Simulation summary

[HSE06 ΔSCF on r2SCAN+rVV10 geometries] α-cristobalite SiO₂ (101) with silanol number αOH = 4.9 nm⁻² (single silanols), C atom (in a molecule with no bond to the surface; bonded to 2 H, C and Si) of intact adsorbed Si(nPr)(OMe)3, at a coverage of 0.61/nm² (remark: not checked against measurements): core-level C 1s binding-energy shift (relative to C bonded to 2 H, C and Si in gaseous Si(nPr)(OMe)3) = 0.78 eV
[PBEsol ΔSCF on r2SCAN+rVV10 geometries] monoclinic HfO₂(1̄11) hydroxylated to 2.3 bridged and 2.3 terminal OH groups/nm², C atom (in C8H18HfO2; bonded to 3 H and C; one of 6 alike) of the adsorbed product of the step O-H* + O-Hf(OtBu)3* → (O)2Hf(OtBu)2* + tBuOH (earlier: Hf(OtBu)4 binds at O-H and loses OtBu as tBuOH), at a coverage of 0.76/nm² (remark: not checked against measurements; the product may have lower forms): core-level C 1s binding-energy shift (relative to C bonded to 3 H and C in gaseous Hf(OtBu)4) = -0.44 eV